tetragonal Pt9 Y1 Zr2 in P4/mmm, neutral vacancy on the Pt sublattice (site 1 of 4), relative to the pure elements, supercell of 24 atoms / r²SCAN+SOC / ΔE_f 1.88 eV
tetragonal Au1 Ga3 Ni4 in P4/mmm, neutral vacancy on the Ga sublattice (site 3 of 3), relative to the pure elements, supercell of 32 atoms / GGA-PBEsol / ΔE_f 1.67 eV
H-type La2Si2O7, neutral vacancy on the Si sublattice (site 1 of 4), relative to the pure elements, supercell of 44 atoms / GGA-PBEsol / ΔE_f 11.24 eV
LaRhAl11 in P-1, neutral Al vacancy (next to 9 Al, 2 La and 1 Rh), 26-atom cell, from the pure elements / LAK (remark: doubtful: it includes the strain energy of another functional's geometry) / ΔE_f 0.70 eV